Calculated properties

Compound	Space group	Case	Theory	Remark	Substitution energy [eV]
tetragonal Ni2PdSi3	#99	Sb-for-Si substitution (site 1 of 6), substitution level 1/24	DFT (LDA)	doubtful: it includes the strain energy of another functional's geometry	2.0
Al2NP	P-4m2	C substituting for N, 1 in 8	DFT-r2SCAN	-	2.8
tetragonal BaLaO5Ti2	#123	K-for-Ba substitution, substitution level 1/4	r²SCAN+D3(BJ)+SOC	-	1.1
anti-ReO3 copper(I) nitride	-	vanadium-for-Cu substitution, substitution level 1/24	BEEF-vdW	doubtful	0.4